DFT results

amorphous phase of In-Ga-Zn-O with 1:4:1 cation stoichiometry, H atom (neighbours Ga at 2.20 Å (which has 3 O); nearest O at 2.68 and 2.76 Å; H at 0.771 Å) at an O vacancy holding two H (charge +1; as H2; the missing O was bonded to 3 Ga; nearest metals Ga at 1.9 Å, Ga at 2.4 Å, Ga at 2.8 Å, Ga at 3.0 Å and Ga at 3.2 Å)
functional: DFT-r2SCAN
remark: not checked against measurements; a learned potential made the glass; this form is never the stable one in HSE06
Fermi contact term of the ¹H hyperfine interaction: -49 MHz
weakest principal hyperfine coupling to the hydrogen-1 nucleus: -1.9 MHz
¹H hyperfine interaction along the principal axis of second-strongest coupling: -72.3 MHz
¹H A-tensor principal value (largest by absolute value): -72.7 MHz

amorphous In2O3, metal atom (of those within 4 Å) whose 1s level changes most at an O vacancy (charge +2)
functional: LAK ΔSCF on r2SCAN geometries
remark: not checked against measurements; a learned potential made the glass; some sites aren't minima in HSE06; some sites include a lasting rearrangement of the glass
1-standard-deviation spread of the In 3d XPS chemical shift over the 16 sites at which that atom is indium: 0.27 eV